First-principles data

When C₁₆H₁₂N₂OS (#2) is calculated with r2SCAN+rVV10, the atomic volume is 10.0 Å³ per atom.

When La₆CoPd₂ (#14) is calculated with DFT-r2SCAN, the electric field gradient Vzz at Co is 5.12 ×10²¹ V/m², the Co-site field-gradient asymmetry parameter is 0.23, the size of the Co NMR quadrupolar coupling CQ is 52.0 MHz, the Co NQR frequency ν_NQR (highest line) is 11.1 MHz, the electric field gradient Vzz at Pd is -7.43 ×10²¹ V/m² and the Pd-site field-gradient asymmetry parameter is 0.80.